First-principles data

According to r2SCAN, Sn$_4$PdRh$_3$ [#6] has an unscreened plasma energy of the conduction electrons of 4.81 eV, a lowest unscreened intraband plasma energy over electric-field directions of 3.18 eV, a lowest plasmon energy of 15.48 eV, a solar absorptance of an opaque sample of 44 %, a T$_{lum}$ (film thickness 10 nm) of 29 % and an energy width ΔE of the hyperbolic window of 0.00 eV.
At the r2SCAN level, SnPtLaH$_2$ [#194] shows a reflectance at 450 nm of 39 %, a reflectance at 550 nm of 44 %, a reflectance at 633 nm of 35 % and a reflectance at 650 nm of 35 %.
At the r2SCAN level, Au$_3$Ag$_2$Ge [#65] shows an Au–Ge nearest-neighbor distance of 2.72 Å and an Ag–Au nearest-neighbor distance of 2.85 Å.
According to r²SCAN shifted to the HSE06 gap, IrScYO$_6$ [#163] has a refractive index for 589 nm light polarised normal to the c axis of 3.31 and a refractive index at 589 nm for light polarized along c of 3.32.
At the r²SCAN+U level, MnCaCs$_2$F$_6$ [#225] shows a formation energy per atom of -3.39 eV/atom.
At the r2SCAN level, Cu$_2$PO$_4$F [#15] shows a band-gap shift per unit pressure of -6.0 meV/GPa, a calculated band gap volume deformation potential of 0.77 eV, a calculated dE_g^dir/d ln V of 0.87 eV, a fractional change in magnetic moment per fractional change in volume of 0.02 and a K of 130 GPa.
According to r²SCAN+rVV10, K$_4$OBr$_2$ [#139] has a band-gap shift per unit pressure of 19.4 meV/GPa, a calculated band gap volume deformation potential of -0.39 eV, a calculated dE_g^dir/d ln V of -0.39 eV and a K of 19.9 GPa.
At the r2SCAN level, GaPd$_2$Ba$_2$ [#43] shows an optical absorption per unit volume of a small spherical particle in water between 400 and 700 nm of 24 μm²/μm³ and an optical absorption per unit volume of a small spherical particle in water between 700 and 1350 nm of 6.2 μm²/μm³.